crystal  system  functional  remark  energy relative to the wurtzite film [meV per formula unit]
h-BN-like GaN with 33.3% Sc substitution on the cation sublattice, layers constrained to be planar  Ga32Sc16N48 SQS supercell, one configuration, coherent with wurtzite (0001) at 0% biaxial strain  r²SCAN+rVV10  not checked against measurements  319.9
layered hexagonal (held flat) GaN with Sc on 50% of the cation sites  clamped to the wurtzite phase's (0001) plane at +3% biaxial strain, one quasi-random Ga24Sc24N48 cell  HSE06 on r²SCAN+rVV10 geometries  not checked against measurements  67.6
h-BN-like GaN with 33.3% Y substitution on the cation sublattice, layers constrained to be planar  Ga32Y16N48 SQS supercell, one configuration, coherent with wurtzite (0001) at -2% biaxial strain  r²SCAN  not checked against measurements  386.3
h-BN-like Al0.75Sc0.25N with 8.33% La substitution on the cation sublattice, layers constrained to be planar  Al32Sc12La4N48 SQS supercell, one configuration, coherent with wurtzite (0001) at -1% biaxial strain  r²SCAN  not checked against measurements  409.3
h-BN-like GaN with 16.7% Sc substitution on the cation sublattice, layers constrained to be planar  Ga40Sc8N48 SQS supercell, one configuration, coherent with wurtzite (0001) at -1% biaxial strain  DFT-LDA  not checked against measurements  504.1
layered hexagonal AlN co-doped with 16.7 cat% Mg and 8.33 cat% Ta, held flat  Al36Mg8Ta4N48 SQS supercell, one configuration, coherent with wurtzite (0001) at +1% biaxial strain  DFT-LDA  not checked against measurements  211.1
h-BN-like Al0.75Sc0.25N with 8.33% Ga substitution on the cation sublattice, layers constrained to be planar  Al32Sc12Ga4N48 SQS supercell, one configuration, coherent with wurtzite (0001) at -2% biaxial strain  HSE06 on r²SCAN+rVV10 geometries  not checked against measurements  460.2
h-BN-like GaN with 41.7% Sc substitution on the cation sublattice, layers constrained to be planar  Ga28Sc20N48 SQS supercell, one configuration, coherent with wurtzite (0001) at +1% biaxial strain  HSE06 on r²SCAN+rVV10 geometries  not checked against measurements  214.9
h-BN-like GaN with 16.7% Y substitution on the cation sublattice, layers constrained to be planar  Ga40Y8N48 SQS supercell, one configuration, coherent with wurtzite (0001) at +2% biaxial strain  r²SCAN  not checked against measurements  361.8
layered hexagonal (held flat) Al0.75Sc0.25N with Y on 16.7% of the cation sites  clamped to the wurtzite phase's (0001) plane at +2% biaxial strain, one quasi-random Al28Sc12Y8N48 cell  r²SCAN  not checked against measurements  149.5
h-BN-like AlN with 33.3% Gd substitution on the cation sublattice, layers constrained to be planar  Al32Gd16N48 SQS supercell, one configuration, coherent with wurtzite (0001) at 0% biaxial strain  GGA-PBEsol  not checked against measurements  342.7
h-BN-like GaN with 16.7% Lu substitution on the cation sublattice, layers constrained to be planar  Ga40Lu8N48 SQS supercell, one configuration, coherent with wurtzite (0001) at -3% biaxial strain  HSE06 on r²SCAN+rVV10 geometries  not checked against measurements  555.6
flat-layered hexagonal phase of ZnO, with out-of-plane buckling not allowed  epitaxial constraint: wurtzite-phase (0001), biaxial strain +3%  r²SCAN  not checked against measurements  114.9
h-BN-like Al0.67Sc0.33N with 16.7% B substitution on the cation sublattice, layers constrained to be planar  Al24Sc16B8N48 SQS supercell, one configuration, coherent with wurtzite (0001) at +3% biaxial strain  HSE06 on r²SCAN+rVV10 geometries  not checked against measurements  170.8
h-BN-like AlN with 16.7% Gd substitution on the cation sublattice, layers constrained to be planar  Al40Gd8N48 SQS supercell, one configuration, coherent with wurtzite (0001) at +2% biaxial strain  r²SCAN  not checked against measurements  315.4
layered hexagonal (held flat) GaN with Gd on 8.33% of the cation sites  clamped to the wurtzite phase's (0001) plane at +3% biaxial strain, one quasi-random Ga44Gd4N48 cell  DFT-LDA  not checked against measurements  373.4